1. alpha-quartz GeO2, Ge-site Al, charge 0, spin 1/2, about C1 symmetry, nucleus: Ge with 4 O at 1.73 to 1.75 Å, 3.71 Å from the atom with the most spin: DD-PBE0 on HSE06 geometries (remark: HSE06, which gave the structure, may spread the hole too far; the isotropic part lacks core polarization) a_iso(⁷³Ge) 0.69 MHz, anisotropic ⁷³Ge hyperfine coupling constant b (A∥ = a + 2b) -0.05 MHz